Calculated properties

Ti₂Nb₂CN₃ in I4/mmm was studied in GGA-PBEsol (remark: doubtful: it includes the strain energy of another functional's geometry), where its energy of mixing from TiNbN2 and TiNbC2 in the P4/mmm structure equals -28.67 meV/atom.